First-principles data

## amorphous oxide of In and Zn in the atomic ratio 1:2, Zn atom (bonded to 4 O at 1.89 to 2.03 Å) (the higher in coupling of 2 such), pristine structure from quench run 7
LAK on r2SCAN geometries results
remark: such values missed their lab check; a learned potential made the glass; the sign means little, as η is near 1
quadrupole coupling C_Q of ⁶⁷Zn: 17.2 MHz

## amorphous InGaZnO4 (cooled at 3 K/ps), Zn atom (with a share of the trapped electrons; neighbours O at 2.00, 2.05 and 2.08 Å; nearest metal Ga at 2.42 Å; 2.46 Å from the defect) at interstitial H (charge -1; as a hydroxyl; nearest metals Zn at 2.5 Å, In at 2.6 Å, In at 2.7 Å, In at 2.7 Å and In at 2.7 Å)
LAK on r2SCAN geometries results
remark: such values missed their lab check; a learned potential made the glass; metals trap two of the electrons, and in HSE06 such forms are almost never as stable as charge +1; includes a lasting rearrangement of the glass
quadrupole coupling C_Q of ⁶⁷Zn: 20.5 MHz
field-gradient asymmetry η: 0.60

## amorphous In-Zn oxide (In:Zn = 2:1), Zn atom (bonded to 4 O; 3.34 Å from the defect) at an O vacancy holding one H (charge -1; as H on metal; the missing O was bonded to 2 In and 2 Zn; nearest metals Zn at 1.8 Å, In at 1.8 Å, Zn at 2.3 Å, In at 2.3 Å and Zn at 3.3 Å)
r2SCAN results
remark: such values missed their lab check; a learned potential made the glass; the structure isn't a minimum in HSE06; it may ionize in a larger cell; metals trap two of the electrons, and in HSE06 such forms are almost never as stable as charge +1; the sign means little, as η is near 1
quadrupole coupling C_Q of ⁶⁷Zn: 21.7 MHz
field-gradient asymmetry η: 0.95

## amorphous Ga-Zn oxide (Ga:Zn = 1:1), Zn atom (bonded to 4 O at 1.92 to 2.01 Å), defect-free, quenched sample 7
LAK on r2SCAN geometries results
remark: such values missed their lab check; a learned potential made the glass
quadrupole coupling C_Q of ⁶⁷Zn: 16.3 MHz